formula & space group & system & functional & result \\
\hline
BaZnGeSe$_{4}$ & I222 & carriers: electrons & a calculation of masses (PBEsol's bands fitted to HSE06's, with spin-orbit coupling) & least vertical distance from the electrons' band to the next, near its edge, in HSE06 2.15 eV \\
AcGaO$_{3}$ & Pm$\bar{3}$m & carriers: electrons & a calculation of masses (PBEsol's bands fitted to HSE06's, without spin-orbit coupling) & least vertical distance from the electrons' band to the next, near its edge, in HSE06 0.40 eV \\
RbICl$_{2}$ & R$\bar{3}$m & carriers: both & a calculation of masses (PBEsol's bands fitted to HSE06's, with spin-orbit coupling) & least vertical distance from the electrons' band to the next, near its edge, in HSE06 3.00 eV; mean hole mass in HSE06 2.01 mₑ; hole mass in HSE06, in the lightest direction 1.02 mₑ; hole mass in HSE06, in the heaviest direction 3.91 mₑ; density-of-states mass of the holes in HSE06 2.98 mₑ; assured density-of-states mass of the holes in HSE06 2.53 mₑ \\
RaBaZnN2 & P4/mmm & carriers: both & HSE06 & least vertical distance from the electrons' band to the next, near its edge, in HSE06 0.06 eV; least vertical distance from the electrons' band to the next, near its edge, in HSE06, up to 5 eV 0.06 eV; hole mass in HSE06, in the lightest direction 0.52 mₑ; hole mass in HSE06, in the heaviest direction 21.27 mₑ; density-of-states mass of the holes in HSE06 1.11 mₑ; assured density-of-states mass of the holes in HSE06 1.11 mₑ \\
CaB$_{3}$C$_{4}$N & Pmm2 & carriers: electrons & a calculation of masses (PBEsol's bands fitted to HSE06's, without spin-orbit coupling) & least vertical distance from the electrons' band to the next, near its edge, in HSE06 1.29 eV \\